crystal	symmetry	case	theory	result
AlZnKN2	P3m1	temperature: 300	Boltzmann equation in PET-MAD, on a structure that the potential relaxed and DFT didn't	mean lattice thermal conductivity κL at 300 K (BTE, machine learning potential) 13.77 W/(m·K); lattice thermal conductivity along the most conductive direction at 300 K from the Boltzmann transport equation with a machine-learned potential 18.29 W/(m·K); lowest principal lattice thermal conductivity (LTC) at 300 K from a phonon BTE calculation with a machine learning potential (MLP) 4.72 W/(m·K); ratio of largest to smallest principal lattice thermal conductivity at 300 K from the phonon Boltzmann equation with a machine-learnt potential 3.88; average lattice thermal conductivity without isotope scattering at 300 K from the Boltzmann transport equation with a machine-learned interatomic potential 14.10 W/(m·K); mean relative phonon linewidth at 300 K (BTE, machine-learning potential) 1.0 %
Cs2SiP2	Ibam	-	r2SCAN+rVV10	crystallographic density Dx 3.66 g/cm^3; decomposition energy ΔEd (compound minus competing phases) -109 meV atom⁻¹; atomization energy per atom 3.34 eV atom⁻¹